DFT results

BEEF-vdW predicts that stannite Cu2CdSnS4 (I-42m) (+2.4% uniaxial strain along [001]) has an E(ε) − E(0) of 1.479 meV atom⁻¹ and a uniaxial stress σ (positive in tension) of 0.949 GPa. DFT (LDA) gives CaMgScAg3 (I4/mmm) a density of states within about 0.4 eV of the Fermi energy of 0.617 states/eV per atom. DFT (r2SCAN) gives ordered W0.5Mo0.5Ni (Pm) a volume per atom of 13.0 Å³ per atom. vdW-DF2 gives In2PdNi (P4/mmm) a formation energy per atom of -0.10 eV per atom. vdW-DF-cx gives Ti2HfNi (P4/mmm) a formation energy per atom of -0.19 eV per atom. PET-OMat-S (machine-learned potential) predicts that NiAl7 (C2/m) has a formation energy per atom of -0.10 eV per atom. SevenNet-l3i5+D3(BJ) (machine-learned potential) predicts that BiSbAlS4Cl (Cm) has a bulk modulus K of 39 GPa. DFT (PBEsol) gives MgCdZnSe3 (P3m1) a formation energy per atom of -0.80 eV per atom. LDA+SOC predicts that BaCaAlAu2 (I-4m2) has a density of states within about 0.2 eV of the Fermi energy of 0.659 states/eV per atom. BLYP predicts that WPt (Pmma) (remark: doubtful: it includes the strain energy of another functional's geometry) has a formation energy per atom of -0.13 eV per atom. DFT (PBEsol) predicts that Cs2SiCl4Br2 (I4/mmm) (remark: doubtful) has a directionally averaged hole effective mass (harmonic mean) of 1.476 m0. DFT (PBEsol) gives LaLuSe3 (Pnma) a formation energy per atom of -1.92 eV per atom. hybrid DFT (HSE06) predicts that MoP2 (C2/m) (+3% biaxial strain in the (001) plane) has a volume per atom of 14.9 Å³ per atom. CAM-B3LYP gives ordered Mg0.25Cd0.25Zn0.5Se0.75S0.25 (Cm) a GH of 25.96 GPa, a Hill-averaged Young's modulus of 68.08 GPa, a max. Γ phonon freq. (computed cell) of 336.1 cm-1, a ΔE_mix vs. I-42m MgCdZn2Se4 and I-42m MgCdZn2S4 of 4.396 meV atom⁻¹, a Poisson's ratio (Voigt–Reuss–Hill average) of 0.311 and a polycrystalline P-wave velocity of 4.560 km s⁻¹. MACE-MPA-0 (machine-learned potential) predicts that Sn2TaSb3O12 (P1) has a bulk modulus K of 90 GPa. hybrid DFT (HSE06) predicts that Ca8Cd3Ag (P422) (on the lattice of Ca8Zn3Ag) has a density of states within about 0.4 eV of the Fermi energy of 0.639 states/eV per atom. BLYP gives ordered MgS0.25Se0.75 (Pm-3m) a volume per atom of 21.3 Å³ per atom. DFT (r2SCAN) predicts that MgHfIr2 (Fm-3m) has a volume per atom of 16.0 Å³ per atom. SevenNet-l3i5+D3(BJ) (machine-learned potential) predicts that CaZr2TeO8 (Cmmm) has a formation energy per atom of -2.59 eV per atom. DFT (r2SCAN) predicts that As3O4I (P4/mmm) has a formation energy per atom of -0.66 eV per atom. WC gives Fe2Sb (P4/nmm) a magnetic moment per atom of 1.61 μB/atom. evGW0@PBEsol gives B5As2Sb3 (Imm2) a calculated Eg^dir of 1.251 eV. hybrid DFT (HSE06) predicts that ZrAgGa2 (P4/mmm) (at 3 GPa) (remark: without LO-TO splitting) has a highest Γ-point phonon frequency of 231 cm-1. SG4 predicts that AlTiTa (P4/nmm) has a formation energy per atom of -0.12 eV per atom.